Computed values

Pentakis(dimethylamido)tantalum adsorbed on a full inhibitor layer of acetic acid (bound by AcOH + OH* → C2H3O2* + H2O; 0.7 per nm²) on methylated a-SiO₂ representing SiOCH, with surface densities of 2.8 nm⁻² for Si-CH₃ and 1.4 nm⁻² for OH (1.45 nm² surface unit cell) was studied in r²SCAN+rVV10 (remark: one patch of a glass that a learned potential made; the slab may have a lower form), where its shortest distance from the molecule's H to the surface's H equals 2.17 Å, its height of the precursor's Ta above the undisturbed layer's top heavy atom equals 1.5 Å and its net Bader charge of the adsorbed molecule equals 0.01 e.